trigonal NiPtCo$_{2}$Fe$_{2}$ (P$\bar{3}$m1), (10$\bar{1}$0) facet, 10.5 Å film; hybrid DFT (HSE06); work function φ: 4.04 eV
tetragonal GaIn$_{4}$P$_{5}$ (I$\bar{4}$m2); HSEsol; calculated smallest direct gap: 1.394 eV; hole eff. mass (directional harmonic avg.): 0.193 m_0; vs experiment: Ga0.2In0.8P (alloy, F-43m): band gap = 1.54 eV (single crystal, 300 K, direct, absorption)
hexagonal CmCl$_{3}$ (P6$_{3}$/m), (0001) facet, 10.3 Å film; DFT-PBEsol; ionisation energy: 6.59 eV
orthorhombic Nb$_{3}$SiN (Cmcm), (110) facet, 6.3 Å film; hybrid DFT (HSE06); calculated electronic band gap: 0.00 eV
tetragonal AuV$_{8}$ (I4/mmm), (110) facet, 18.8 Å film; hybrid DFT (HSE06) (remark: doubtful: it includes the strain energy of another functional's geometry); surface energy σ: 3.27 J/m2
rhombohedral scandium(III) sulfide (R$\bar{3}$c), (10$\bar{1}$0) facet, 5.5 Å film; HISS; calculated smallest direct gap: 3.290 eV; vs experiment: bulk Sc2S3 (Fddd): band gap = 2.8 eV
zirconium monochloride, neutral Cl antisite on the Zr site in a sheet, 36-atom cell, Zr-rich; hybrid DFT (HSE06) (remark: doubtful: it includes the strain energy of another functional's geometry); defect formation enthalpy ΔH$_{f}$: 3.07 eV
tetragonal Pt$_{5}$TiP (P4/mmm); hybrid DFT (HSE06); N(E) within ~0.4 eV of E$_{F}$: 0.413 states/eV per atom
tetragonal Al$_{2}$Zn$_{4}$Ca (I4/mmm), (101) facet, 4.1 Å film; optB88-vdW (remark: doubtful: it includes the strain energy of another functional's geometry); surface energy σ: 0.87 J/m2
tetragonal Ga$_{6}$CoCa (P4/mmm); DFT (r2SCAN); lattice parameter along the a axis: 4.130 Å; c-axis lattice parameter: 8.237 Å
tetragonal Ru$_{9}$WTa$_{2}$ (P4/mmm), neutral W antisite on the Ru site (site 1 of 4), 48-atom cell, from the pure elements; r2SCAN+SOC (remark: doubtful: it includes the strain energy of another functional's geometry); defect formation enthalpy ΔH$_{f}$: 0.71 eV
rhombohedral SbAt$_{3}$ (R$\bar{3}$), 2D form, 2 layers; v2-sregTM; calculated smallest direct gap: 1.696 eV
triclinic PdCoPt$_{6}$Fe$_{8}$ (P$\bar{1}$); hybrid DFT (HSE06); calculated electronic band gap: 0.00 eV
rhombohedral Al$_{4}$Ir$_{3}$ (R$\bar{3}$m); PET-MAD-S 1.6 (machine-learned potential); mean atomic volume: 14.8 A^3/atom
Mo$_{2}$NbSe$_{6}$, 2D form; DFT (r2SCAN); lattice parameter along the a axis: 3.378 Å; unit-cell parameter b: 17.52 Å; separation of the outermost nuclei along the surface normal: 3.366 Å
trigonal Zn$_{2}$LaAs$_{2}$ (P$\bar{3}$m1); DFT (r2SCAN); lattice parameter along the a axis: 4.293 Å; c-axis lattice parameter: 6.896 Å; density: 6.330 g/cm^3; nearest-neighbor distance averaged over all atoms: 2.655 Å; shortest interatomic distance: 2.539 Å
trigonal BeSrAsH (P3m1), (11$\bar{2}$0) facet, 7.9 Å film; DFT-PBEsol; ionisation energy: 4.23 eV
hexagonal PtY$_{2}$As$_{2}$ (P6$_{3}$mc); OFR2; N(E) within ~0.2 eV of E$_{F}$: 0.094 states/eV per atom
tetragonal Sn$_{2}$Ca$_{4}$N (I4$_{1}$/amd), (001) facet, 7.2 Å film; PET-OMAD-S (machine-learned potential); surface energy σ: 0.68 J/m2
cubic Ru$_{2}$NbZr (Fm$\bar{3}$m); DFT-PBEsol; N(E) within ~0.2 eV of E$_{F}$: 0.923 states/eV per atom; mean carrier speed at the Fermi energy: 3.623 10⁵ m/s
calcium chloride, (101) slab, about 14 Å thick, with I for the outermost Cl; GW (G₀W₀@r2SCAN); calculated electronic band gap: 6.88 eV
A15 NiV$_{3}$, Sb-for-Ni substitution, 1 in 8; mBEEF; N(E) within ~0.4 eV of E$_{F}$: 1.220 states/eV per atom
trigonal SnTiS$_{4}$ (P3m1), neutral missing Sn atom (site 2 of 2), 36-atom cell; Hartree-Fock (remark: doubtful: the moment doesn't fit the electron count, so bands are partly filled on this k-mesh); cell spin magnetic moment: 1.5 μB; highest spin moment of any atom: 0.484 μB
LaPd6Te2 (I4mm), (100) surface, 4.1 Å film; DFT (r2SCAN); surface energy σ: 0.93 J/m2
monoclinic InRuI$_{6}$ (C2), 2D form, 2 layers; DFT (LDA); highest spin moment of any atom: 0.648 μB
InGa5Te4S2 (Cm); DFT (r2SCAN) (remark: doubtful: it includes the strain energy of another functional's geometry); E$_{f}$: -0.51 eV atom⁻¹
monoclinic V$_{2}$PtTe$_{6}$ (C2/m), 2D form, 1 layer; r2SCAN+D3(BJ); nearest-neighbor distance averaged over all atoms: 2.675 Å; separation of the outermost nuclei along the surface normal: 3.698 Å; lattice parameter along the a axis: 3.681 Å; unit-cell parameter b: 19.68 Å
pyrite PdN2 (Pa-3), (001) surface, 9.7 Å film; DFT-PBEsol; work function φ: 4.39 eV
NiCuZnAl (P4mm), neutral Cu-on-Zn antisite, 32-atom cell; hybrid DFT (HSE06); N(E) within ~0.4 eV of E$_{F}$: 0.257 states/eV per atom
tetragonal CuAgHf$_{2}$ (P4mm), Ni-for-Ag substitution, 1 in 8; r2SCAN+rVV10; N(E) within ~0.4 eV of E$_{F}$: 0.502 states/eV per atom
SrScP (P4/nmm), B substituting for P, 1 in 8; hybrid DFT (HSE06); substitution energy E$_{sub}$: 2.98 eV
tetragonal SnSr$_{2}$Ge$_{2}$ (P4/mbm), neutral Sn antisite on the Ge site, 30-atom cell, from the pure elements; SevenNet-l3i5 (machine-learned potential) (remark: doubtful: the cell's symmetry or starting geometry may have kept it from a lower structure); defect formation enthalpy ΔH$_{f}$: 0.02 eV